{"compound": "In3AsSb2", "space_group": "P-3m1, #164", "system": "+0.8% axial strain in the [0001] direction", "method": "PBEsol", "average DOS within approximately ±0.4 eV of the Fermi level [states/eV per atom]": 0.526}